Simulation summary

| Crystal | Case | Method | Remark | Shortest bond length Si-Ni [Å] | Longest bond length Si-Ni [Å] | Bond length Si-Si [Å] | Bond length Si-O (to the adsorbate) [Å] |
|---|---|---|---|---|---|---|---|
| clean NiSi(010) slab (Miller indices referred to the Pnma cell with b shortest) | surface Si atom (bonded to 4 Ni and Si, and to O of the adsorbate; 0.1 Å above the adsorbate-free surface's top heavy atom) beside intact adsorbed SOCl2, surface coverage 0.89 nm⁻² | r2SCAN+rVV10 | the thin slab distorts; the surface is metastable, as it has a lower form; at best metastable, as a reacted form is lower | 2.27 | 2.41 | 2.48 | 1.74 |